Simulation summary

Crystal  Space group  Case  Method  Remark  Highest zone-center phonon frequency [cm-1]
MgCd2Zn2O5  R3m, rhombohedral  -  PET-MAD-S 1.6 (machine-learned potential)  without LO-TO splitting  623
KZrSbO5  C2/c  -  GGA-PBEsol  without LO-TO splitting  834
CaCdAsH  P6_3mc, hexagonal  uniaxially strained by +1.5% along [11-20]  GAM  without LO-TO splitting  1198
TaRh2Al  P4/mmm, tetragonal  -  r²SCAN  without LO-TO splitting  340
BeZn5Se6  P3m1, trigonal  -  GGA-PBEsol  without LO-TO splitting  514
SnGeO2  P4mm, tetragonal  -1.5% (001) biaxial strain  rVV10  without LO-TO splitting  471
CsBeP  P6_3/mmc, hexagonal  -  PET-OMAD-S (machine-learned potential)  without LO-TO splitting  581
Co2Al2Si  P-3m1, trigonal  uniaxially strained by -2% along [0001]  GGA-PBEsol  without LO-TO splitting  419